B19 WIr ([001]–[010] shear strain: +2.25%) was studied in LDA (VWN), where its mean density of states in a window of roughly ±0.2 eV centred on EF equals 0.626 states/eV per atom and its Fermi-surface average of vF equals 5.745 10⁵ m/s.

tetragonal TiNiZn₂ [#123] was studied in DFT-PBEsol, where its mean density of states in a window of roughly ±0.2 eV centred on EF equals 0.867 states/eV per atom and its Fermi-surface average of vF equals 3.332 10⁵ m/s.

Within rSCAN, orthorhombic TaRe₂Mo₂P₅ [#38] is found to have a mean density of states in a window of roughly ±0.2 eV centred on EF of 0.476 states/eV per atom.

trigonal TaSi₄C₃Ge₂ [#156] was studied in DFT-PBEsol, where its mean density of states in a window of roughly ±0.2 eV centred on EF equals 0.306 states/eV per atom.